First-principles data

At the r²SCAN level, Be3CMg2N2 [P63/mmc] shows a magnetic moment per atom of 0.00 μB/atom.
According to r2SCAN+rVV10, Sn2BiF [P21/m] has a magnetic moment per atom of 0.00 μB/atom.
According to r²SCAN, FeGa2Li [Fm-3m] has a magnetic moment per atom of 0.00 μB/atom.
According to r²SCAN, Cu2Hf2O5 [P-1] has a magnetic moment per atom of 0.00 μB/atom.
At the r2SCAN+rVV10 level, BiNaO2 [R-3m] shows a magnetic moment per atom of 0.00 μB/atom.
At the r2SCANh level, CdF2O2Te [I41md] shows a magnetic moment per atom of 0.00 μB/atom.
At the r²SCAN level, Be2Co2FeSi [P-3m1] (remark: the magnetic order is undecided) shows a magnetic moment per atom of 0.19 μB/atom.
According to r²SCAN, Mg2ZnTe3 [Cmc21] has a magnetic moment per atom of 0.00 μB/atom.
According to r²SCAN, Pd4P [Pm] has a magnetic moment per atom of 0.00 μB/atom.
According to r²SCAN, HfO4Pd [Pca21] has a magnetic moment per atom of 0.00 μB/atom.
According to rev-vdW-DF2, S [R-3] has a magnetic moment per atom of 0.00 μB/atom.
At the r²SCAN level, InN4Y3 [Cmmm] shows a magnetic moment per atom of 0.00 μB/atom.